Computed values

r2SCAN gives Zr3P2S2 in Cmmm a crystal density of 4.66 g/cm^3, an E_compound − E_competing phases of 34 meV/atom, a cohesive energy per atom of 5.87 eV per atom and a DOS at E_F of 0.42 per eV per atom. r2SCAN predicts that rhombohedral Al3ErGe3 in #148 has a crystal density of 5.14 g/cm^3, an E_compound − E_competing phases of -11 meV/atom and a DOS at E_F of 0.11 per eV per atom. r2SCAN predicts that rhombohedral Hf4N5Sc in #166 has a crystal density of 11.93 g/cm^3, an E_compound − E_competing phases of 22 meV/atom, a cohesive energy per atom of 7.32 eV per atom and a DOS at E_F of 0.28 per eV per atom. r²SCAN+rVV10 gives cubic Cd15SnTe16 in #217 a crystal density of 5.67 g/cm^3 and a cohesive energy per atom of 2.45 eV per atom. r2SCAN gives tetragonal Mo4Ta in #139 a crystal density of 11.67 g/cm^3, an E_compound − E_competing phases of -2 meV/atom, a cohesive energy per atom of 6.21 eV per atom and a DOS at E_F of 0.37 per eV per atom. r2SCAN gives orthorhombic B3Co2NiTaW2 in #62 a crystal density of 13.55 g/cm^3, an E_compound − E_competing phases of 4 meV/atom, a cohesive energy per atom of 6.75 eV per atom and a DOS at E_F of 0.22 per eV per atom. r²SCAN+rVV10 gives orthorhombic KO8Ta3 in #63 a crystal density of 6.60 g/cm^3, an E_compound − E_competing phases of 72 meV/atom and a cohesive energy per atom of 7.08 eV per atom. r2SCAN predicts that BaZr12C9O6 in Cmcm has a crystal density of 5.82 g/cm^3, an E_compound − E_competing phases of 49 meV/atom, a cohesive energy per atom of 7.44 eV per atom and a DOS at E_F of 0.09 per eV per atom. rev-vdW-DF2 predicts that ilmenite potassium metaantimonate has a crystal density of 4.44 g/cm^3 and an E_compound − E_competing phases of -84 meV/atom. r2SCAN gives SnNb6O16 in C2/c a crystal density of 5.41 g/cm^3, an E_compound − E_competing phases of 0 meV/atom and a cohesive energy per atom of 6.57 eV per atom. r²SCAN+U gives Ni5OF8 in P-1 a crystal density of 4.98 g/cm^3. When TiAl3 (D0_22, I4/mmm) is measured, the density is 3.45 g/cm³. PBEsol predicts that L12 TiAl3 in Pm-3m has a crystal density of 3.47 g/cm^3, an E_compound − E_competing phases of 35 meV/atom and a DOS at E_F of 0.59 per eV per atom. r2SCAN gives trigonal AlGe2S14Y6 in #143 a crystal density of 3.91 g/cm^3, an E_compound − E_competing phases of 21 meV/atom and a cohesive energy per atom of 5.15 eV per atom. r2SCAN predicts that Bi2GeTeO8 in P2/c has a crystal density of 7.54 g/cm^3, an E_compound − E_competing phases of 90 meV/atom and a cohesive energy per atom of 4.10 eV per atom. r2SCAN gives Hf2GeSb in Cmcm a crystal density of 11.03 g/cm^3, an E_compound − E_competing phases of 99 meV/atom, a cohesive energy per atom of 5.39 eV per atom and a DOS at E_F of 0.37 per eV per atom. r2SCAN predicts that rhombohedral As2MgN4 in #148 has a crystal density of 4.27 g/cm^3, an E_compound − E_competing phases of 269 meV/atom and a cohesive energy per atom of 3.82 eV per atom. r2SCAN predicts that tetragonal AlFePt2 in #139 has a crystal density of 13.95 g/cm^3, an E_compound − E_competing phases of 38 meV/atom, a cohesive energy per atom of 5.58 eV per atom and a DOS at E_F of 0.31 per eV per atom. r2SCAN gives AgScZrTiTe6 in P312 a crystal density of 6.02 g/cm^3, an E_compound − E_competing phases of 25 meV/atom, a cohesive energy per atom of 4.00 eV per atom and a DOS at E_F of 0.14 per eV per atom. PBEsol predicts that rhombohedral AgAu3O8Sc4 in #166 has a crystal density of 7.72 g/cm^3 and an E_compound − E_competing phases of 35 meV/atom. r2SCAN gives tetragonal F2O8Zn9 in #115 a crystal density of 5.53 g/cm^3, an E_compound − E_competing phases of 38 meV/atom and a cohesive energy per atom of 3.74 eV per atom. r2SCAN gives HoWO4Cl in P4/nmm a crystal density of 5.25 g/cm^3 and an E_compound − E_competing phases of 23 meV/atom. r²SCAN+rVV10 predicts that Ca2MgTe3 in P63/mcm has a crystal density of 4.47 g/cm^3, an E_compound − E_competing phases of 60 meV/atom and a cohesive energy per atom of 3.86 eV per atom. r2SCAN gives orthorhombic AlCaCu2Sr in #44 a crystal density of 4.09 g/cm^3, a cohesive energy per atom of 3.22 eV per atom and a DOS at E_F of 0.489 per eV per atom. r²SCAN+U predicts that Fe5O8 in P21/c has a crystal density of 5.15 g/cm^3. vdW-DF3-opt2 gives monoclinic CsCu2Sb in #12 a crystal density of 5.34 g/cm^3, an E_compound − E_competing phases of 138 meV/atom and a DOS at E_F of 0.40 per eV per atom. r2SCAN predicts that LaBN2 in R-3c has a crystal density of 5.66 g/cm^3, an E_compound − E_competing phases of 16 meV/atom and a cohesive energy per atom of 6.47 eV per atom. r2SCAN predicts that KCdAs in P4/nmm has a crystal density of 4.55 g/cm^3, an E_compound − E_competing phases of -102 meV/atom and a cohesive energy per atom of 2.16 eV per atom. r2SCAN gives hexagonal AlN2Sc3 in #194 a crystal density of 3.62 g/cm^3, an E_compound − E_competing phases of 59 meV/atom, a cohesive energy per atom of 5.78 eV per atom and a DOS at E_F of 0.35 per eV per atom. r2SCAN gives rhombohedral UV30C30H in #148 a crystal density of 6.24 g/cm^3, an E_compound − E_competing phases of 90 meV/atom, a cohesive energy per atom of 6.59 eV per atom and a DOS at E_F of 0.58 per eV per atom. r2SCAN predicts that trigonal Ba2O16Zr7 in #163 has a crystal density of 5.89 g/cm^3, an E_compound − E_competing phases of 34 meV/atom and a cohesive energy per atom of 7.21 eV per atom. r2SCAN predicts that monoclinic Ca5Ge10Y4 in #6 has a crystal density of 4.79 g/cm^3, an E_compound − E_competing phases of 21 meV/atom, a cohesive energy per atom of 4.26 eV per atom and a DOS at E_F of 0.32 per eV per atom. PBEsol predicts that CsCl-type InRh in #221 has a crystal density of 11.15 g/cm^3, an E_compound − E_competing phases of -44 meV/atom and a DOS at E_F of 0.70 per eV per atom.